DFT results

Nb₂Cr₂CN (1 1 0) (#99) (film 4.3 angstroms in thickness) was studied in PBE (remark: doubtful: it includes the strain energy of another functional's geometry), where its surface energy σ equals 1.94 J/m². The (100) surface of Ti2GeSi3 (C2) (8.4 Å film) was studied in PET-OMat-S (machine-learned potential), where its surface energy σ equals 1.62 J/m². Within revPBE, β-Lu₂Si₂O₇ (1 1 0) (film 10.6 angstroms in thickness) (remark: doubtful: it includes the strain energy of another functional's geometry) is found to have a surface energy σ of 0.88 J/m². AgAu (1 0 1) (#123) (film 11.7 angstroms in thickness) was studied in PET-OMAD-S (machine-learned potential), where its surface energy σ equals 0.99 J/m². The (100) surface of In2GaP3 (I-4m2) (4.0 Å film) was studied in PET-OMat-S+D3(BJ) (machine-learned potential), where its surface energy σ equals 0.72 J/m². Within PBE, Ta₂VCN₂ (0 1 0) (#38) (film 9.0 angstroms in thickness) is found to have a surface energy σ of 3.25 J/m². Within RPBE, MgGeN₂ (112̄0) (#156) (film 9.6 angstroms in thickness) (remark: doubtful: it includes the strain energy of another functional's geometry) is found to have a surface energy σ of 0.95 J/m². Within PW91, columbite-type SnO₂ (0 0 1) (film 10.5 angstroms in thickness) (remark: doubtful: it includes the strain energy of another functional's geometry) is found to have a surface energy σ of 1.38 J/m².